[HSE] Se2Te5Zn7 (Cm), point defect Cl(Te) (site 5 of 5), 1 out of 15: substitution energy E_sub = 1.14 eV
[r²SCAN] MgTi2Zr3 (P4/mmm), point defect Mn(Mg), 1 out of 4: substitution energy E_sub = 0.48 eV